Simulation summary

| formula | symmetry | system | method | remark | result |
|---|---|---|---|---|---|
| hydroxylated monoclinic HfO2(001) surface with a bridging OH density of 7.6 nm⁻² | - | reaction O-H* + AlMe2Cl → O-AlMeCl* + CH4 (first ligand exchange), slab model with a 1.06 nm² lateral cell | r2SCAN+rVV10 | - | net charge of the reacting H atom from Bader analysis of the transition state 0.47 e; net charge of the reacting Al atom from Bader analysis of the transition state 2.49 e; net charge of the reacting C atom from Bader analysis of the transition state -0.63 e |
| Ta2Si | #140 | tantalum-site vacancy | RPBE + transition-state theory with r2SCAN vibrations | the same calculation in r2SCAN missed its lab check on diffusion in compounds | lg D of the migrating defect in the [001] direction (c axis), D in cm² s⁻¹, 300 °C -26.9 |
| the gas-phase dissociation MgCl(OSiMe3) → MgCl + OSiMe3 | - | - | ωB97M-V//ωB97X-D3(BJ) | not checked against measurements | bond dissociation energy at 0 K 4.96 eV |
| GaN(0001) surface with spectator H adatoms away from the reaction site | - | reaction CH3* + H* → CH4(g) (recombinative desorption) at two neighbouring top atoms (Sc-CH3 and Ga-H), H adatoms at 0.75 per surface atom, 1.05 nm² cell | r2SCAN+rVV10 | not checked against measurements | overall reaction energy, products separated 0.88 eV |
| Si32P4O74 model of phosphosilicate glass with one phosphorus atom per eight silicon atoms | - | reaction Si-O + NH3 → Si-NH2 + H-O of one molecule with one Si-O bond, at one 1.65 Å bond picked for a low transition state, with the attacked Si bonded to 4 O, and the leaving O to 1 P and 1 Si at an angle of 153° to the bond, in the product | r2SCAN+rVV10 | the glass is a bond-switching model | Si(attacked)–O(leaving) distance 3.77 Å; interatomic distance from the attacked Si center to the N of the reacting molecule 1.67 Å; separation between the incoming molecule's N and the transferred H 3.45 Å; O(leaving)–H(transferred) distance 0.99 Å |
| SiH* on Ni/Si-terminated NiSi(111) | - | slab area 1.16 × 10⁻¹⁴ cm² per cell | rev-vdW-DF2 | not checked against measurements; the surface itself rearranges | mean formation energy per adsorbate at 11.2 per nm², against SiH4(g) and H2(g) -0.39 eV |
| bare Mo(110) | - | N atom (in NH2; bonded to 2 H, and to 2 Mo of the surface) of the adsorbed product of the step NH3 → NH2* + H* (NH3 dissociates at a bond to H), coverage 0.89 per nm² | PBEsol ΔSCF on r2SCAN+rVV10 geometries | the product may have lower forms | E_B(N 1s) (E_F = 0, calibrated to one experimental line) 398.13 eV |
| GaN | #186 | inversion boundary (IDB* model) with (10-10) boundary plane, 2% in-plane biaxial tension (strain) | r2SCAN | not checked against measurements | fault energy per unit area 238 mJ/m² |
| H at an interstitial site in amorphous In-Ga-Zn oxide (In:Ga:Zn = 3:2:1 at. ratio) | - | - | r2SCAN + transition-state theory | a learned potential made the glass; the activation energy is too high, to judge by measurements | standard deviation among samples of the activation energy of the defect diffusivity D, charge +1, 100 to 400 °C 0.17 eV |
| ligand dissociation step CpAl(N(CH3)2) → Al(N(CH3)2) + Cp on IrAl(110) (Al/Ir-terminated, all species adsorbed) | - | - | harmonic transition-state theory on r2SCAN+rVV10//rev-vdW-DF2 | the same calculation in rev-vdW-DF2 missed its lab check on barriers | log10 of the forward rate constant in s⁻¹ at 200 °C 8.2; log10 of the forward rate constant in s⁻¹ at 300 °C 9.2; log10 of the forward rate constant in s⁻¹ at 400 °C 9.9; log₁₀(k_−1/s⁻¹), reverse step, per site with θ = 1 for each reacting adsorbate, T = 300 °C 9.8 |
| Pt5MgP | #123 | - | r2SCAN | - | unit cell dimension a 3.909 Å; lattice parameter c 6.962 Å |
| an O vacancy near the interface of HfO2/SiO2 on Si(001) | - | 0.1 Å into the amorphous HfO2 from interface 2, the first interface of SiO2 with HfO2, at a site bonded to 2 Hf + 1 Si, Fermi level at the VBM of Si, against O2 molecules | r2SCAN | one site in one model; a nearby site is lower; a lower state of another sort isn't counted; not converged with the cell's size; not checked against measurements | E^f (q = 0) 5.71 eV |